First-principles data

| Crystal | Functional | Remark | Result |
|---|---|---|---|
| ZnxCd1−xSe (x = 0.3125)/Cd0.4375Mg0.5625S0.9375Se0.0625 on InP(001) | HSE06 with spin–orbit coupling | - | electron barrier from the first layer into the second 0.601 eV; hole barrier from the first layer into the second 0.884 eV; calculated first layer's gap 1.56 eV; calculated second layer's gap 3.04 eV |
| In0.5625Ga0.4375As0.1875P0.8125/In0.875Ga0.125As0.8125P0.1875 on InP(001) | HSE06 with spin–orbit coupling | - | electron barrier from the first layer into the second -0.436 eV; hole barrier from the first layer into the second -0.227 eV; calculated first layer's gap 1.21 eV; calculated second layer's gap 0.551 eV |
| MgSe/Zn0.625Mg0.375Se on InP(001) | HSE06 with spin–orbit coupling | - | electron barrier from the first layer into the second -0.367 eV; hole barrier from the first layer into the second -0.633 eV; calculated first layer's gap 3.52 eV; calculated second layer's gap 2.52 eV |
| PbHfO3/PbHf0.25Ti0.75O3 on KTaO3(001) | a dielectric-dependent hybrid with spin–orbit coupling | this method failed a lab check: barrier for electrons | electron barrier from the first layer into the second -0.409 eV |
| Si/Si0.6875Ge0.1875Sn0.125 on Si(001) | HSE06 with spin–orbit coupling | - | electron barrier from the first layer into the second 0.0296 eV; hole barrier from the first layer into the second -0.643 eV; calculated first layer's gap 1.12 eV; calculated second layer's gap 0.510 eV |
| ZnxCd1−xSe (x = 0.0625)/Hg0.1875Cd0.125Mg0.6875Se on Zn0.5625Cd0.4375Se(001) | HSE06 with spin–orbit coupling | - | electron barrier from the first layer into the second 0.471 eV; hole barrier from the first layer into the second 0.383 eV; calculated first layer's gap 1.34 eV; calculated second layer's gap 2.20 eV |
| In0.625Ga0.375As0.375P0.625/InxAl1−xAs (x = 0.625) on In0.625Ga0.375As0.375P0.625(001) | HSE06 with spin–orbit coupling | - | electron barrier from the first layer into the second 0.111 eV; hole barrier from the first layer into the second -0.164 eV; calculated first layer's gap 1.23 eV; calculated second layer's gap 1.18 eV |
| Al0.125Ga0.875As0.875P0.125/AlxGa1−xP (x = 0.5) on GaP(001) | HSE06 with spin–orbit coupling | - | electron barrier from the first layer into the second -0.249 eV; hole barrier from the first layer into the second 0.872 eV; calculated first layer's gap 1.59 eV; calculated second layer's gap 2.21 eV |
| In0.25Ga0.75Sb/Al0.125Ga0.875Sb on InAs(001) | HSE06 with spin–orbit coupling | - | electron barrier from the first layer into the second 0.185 eV; hole barrier from the first layer into the second 0.137 eV; calculated first layer's gap 0.411 eV; calculated second layer's gap 0.733 eV |
| Si1−xGex (x = 0.40625)/Ge1−xSnx (x = 0.0625) on Ge(001) | HSE06 with spin–orbit coupling | - | electron barrier from the first layer into the second 0.391 eV; hole barrier from the first layer into the second -0.459 eV; calculated first layer's gap 0.614 eV; calculated second layer's gap 0.546 eV |
| In0.4375Al0.1875Ga0.375P/GaAs on GaAs(110) | HSE06 with spin–orbit coupling | - | electron barrier from the first layer into the second -0.297 eV; hole barrier from the first layer into the second -0.583 eV; calculated first layer's gap 2.18 eV; calculated second layer's gap 1.30 eV |
| GaAs1−xPx (x = 0.3125)/Al0.1875Ga0.8125As0.1875P0.8125 on GaAs(001) | HSE06 with spin–orbit coupling | - | electron barrier from the first layer into the second -0.0899 eV; hole barrier from the first layer into the second 0.248 eV; calculated first layer's gap 1.55 eV; calculated second layer's gap 1.71 eV |
| InAs1−xSbx (x = 0.25)/InxGa1−xAs (x = 0.9375) on InAs(001) | HSE06 with spin–orbit coupling | - | electron barrier from the first layer into the second -0.0712 eV; hole barrier from the first layer into the second 0.286 eV; calculated first layer's gap 0.0625 eV; calculated second layer's gap 0.277 eV |
| In0.25Ga0.75As0.75P0.25/In0.0625Al0.4375Ga0.5As on GaAs(001) | HSE06 with spin–orbit coupling | - | electron barrier from the first layer into the second 0.427 eV; hole barrier from the first layer into the second 0.192 eV; calculated first layer's gap 1.23 eV; calculated second layer's gap 1.85 eV |
| Ge/Si1−xGex (x = 0.4375) on Si0.5625Ge0.4375(001) | HSE06 with spin–orbit coupling | - | electron barrier from the first layer into the second -0.281 eV; hole barrier from the first layer into the second 0.590 eV; calculated first layer's gap 0.672 eV; calculated second layer's gap 0.981 eV |
| GaAs1−xPx (x = 0.75)/InxAl1−xAs (x = 0.0625) on AlP0.75Sb0.25(001) | HSE06 with spin–orbit coupling | - | electron barrier from the first layer into the second -0.0548 eV; hole barrier from the first layer into the second 0.276 eV; calculated first layer's gap 1.68 eV; calculated second layer's gap 1.90 eV |
| GaAs1−xSbx (x = 0.5625)/In0.5Al0.5As0.0625Sb0.9375 on GaSb(001) | HSE06 with spin–orbit coupling | - | electron barrier from the first layer into the second 0.751 eV; hole barrier from the first layer into the second 0.0442 eV; calculated first layer's gap 0.234 eV; calculated second layer's gap 1.03 eV |
| Zn0.0625Cd0.9375Se/Zn0.375Cd0.5Mg0.125Se on Zn0.125Cd0.875Se(001) | HSE06 with spin–orbit coupling | - | electron barrier from the first layer into the second 0.310 eV; hole barrier from the first layer into the second 0.0404 eV; calculated first layer's gap 1.41 eV; calculated second layer's gap 1.76 eV |
| Ge/In0.5Al0.5P on Ge(110) | HSE06 with spin–orbit coupling | this method failed a lab check: barrier for electrons | electron barrier from the first layer into the second 0.119 eV |
| LaGaO3/LaAlxY1−xO3 (x = 0.75) on LaAl0.75Y0.25O3(001) | a dielectric-dependent hybrid with spin–orbit coupling | this method failed a lab check: barrier for electrons | electron barrier from the first layer into the second 0.660 eV |
| Si1−xGex (x = 0.78125)/Si on Si0.21875Ge0.78125(001) | HSE06 with spin–orbit coupling | - | electron barrier from the first layer into the second -0.737 eV; hole barrier from the first layer into the second 0.414 eV; calculated first layer's gap 0.933 eV; calculated second layer's gap 0.610 eV |
| In0.875Ga0.125P/In0.8125Al0.1875As0.9375P0.0625 on InP(001) | HSE06 with spin–orbit coupling | - | electron barrier from the first layer into the second -0.192 eV; hole barrier from the first layer into the second -0.353 eV; calculated first layer's gap 1.35 eV; calculated second layer's gap 0.801 eV |
| Si1−xGex (x = 0.5)/Si1−xGex (x = 0.25) on Si0.5Ge0.5(001) | HSE06 with spin–orbit coupling | - | electron barrier from the first layer into the second -0.240 eV; hole barrier from the first layer into the second 0.141 eV; calculated first layer's gap 0.968 eV; calculated second layer's gap 0.869 eV |
| In0.0625Al0.125Ga0.8125As0.75P0.25/GaAs1−xPx (x = 0.1875) on GaAs(001) | HSE06 with spin–orbit coupling | - | electron barrier from the first layer into the second -0.0491 eV; hole barrier from the first layer into the second -0.0957 eV; calculated first layer's gap 1.60 eV; calculated second layer's gap 1.46 eV |
| β-Al0.25In0.25Ga1.5O3/β-(InxGa1−x)2O3 (x = 0.25) on β-Al0.25In0.25Ga1.5O3(010) | a dielectric-dependent hybrid with spin–orbit coupling | - | electron barrier from the first layer into the second -0.462 eV; calculated first layer's gap 4.94 eV; calculated second layer's gap 4.46 eV |
| LaScO3/BaZrO3 on La0.5Y0.5LuO3(001) | a dielectric-dependent hybrid with spin–orbit coupling | this method failed a lab check: barrier for electrons | electron barrier from the first layer into the second -1.17 eV |
| AlAs/InxAl1−xAs (x = 0.25) on GaAs(001) | HSE06 with spin–orbit coupling | - | electron barrier from the first layer into the second 0.0703 eV; hole barrier from the first layer into the second -0.251 eV; calculated first layer's gap 1.97 eV; calculated second layer's gap 1.79 eV |
| AlxGa1−xAs (x = 0.375)/AlxGa1−xAs (x = 0.0625) on GaAs(001) | HSE06 with spin–orbit coupling | - | electron barrier from the first layer into the second -0.259 eV; hole barrier from the first layer into the second -0.180 eV; calculated first layer's gap 1.81 eV; calculated second layer's gap 1.37 eV |
| MgS0.4375Se0.5625/Hg0.5625Zn0.4375Se on InP(001) | HSE06 with spin–orbit coupling | - | electron barrier from the first layer into the second -1.73 eV; hole barrier from the first layer into the second -1.30 eV; calculated first layer's gap 3.73 eV; calculated second layer's gap 0.690 eV |
| AlxGa1−xN (x = 0.5625)/InxAl1−xN (x = 0.1875) on GaN(10−10) | HSE06 with spin–orbit coupling | - | electron barrier from the first layer into the second -0.347 eV; calculated first layer's gap 4.12 eV |
| β-In0.25Ga1.75O3/β-Al0.5In0.5GaO3 on β-Ga2O3(010) | a dielectric-dependent hybrid with spin–orbit coupling | - | electron barrier from the first layer into the second 0.102 eV; calculated first layer's gap 4.85 eV; calculated second layer's gap 4.69 eV |
| CdTe/ZnxMg1−xTe (x = 0.4375) on CdTe(001) | HSE06 with spin–orbit coupling | - | electron barrier from the first layer into the second 0.699 eV; hole barrier from the first layer into the second 0.255 eV; calculated first layer's gap 1.27 eV; calculated second layer's gap 2.22 eV |